[OFR2] trigonal Hf3Ta2NbC6 (P3m1), Sc dopant on a Hf site (site 2 of 3), 1-in-9 replacement (remark: doubtful: it includes the strain energy of another functional's geometry): energy of substitution = 0.58 eV
[r²SCAN+SOC] tetragonal Ag3SiTe4 (I-42m), As dopant on a Si site, 1-in-5 replacement (remark: doubtful: it includes the strain energy of another functional's geometry): energy of substitution = 0.60 eV
[AM05] monoclinic calcium tungstate (C2/c), Ta dopant on a Ca site, 1-in-4 replacement (remark: doubtful: it includes the strain energy of another functional's geometry): energy of substitution = 4.84 eV
[DFT-PBEsol] cubic potassium tantalate, Y dopant on a Ta site, 1-in-7 replacement: energy of substitution = 3.51 eV